Compound & Space group & System & Functional & Full width at half maximum of the emission band at 300 K for hole capture at charge +4 [eV] \\
\hline
anatase TiO2 & I41/amd & interstitial P atom & DD-RSH-CAM & 0.79 \\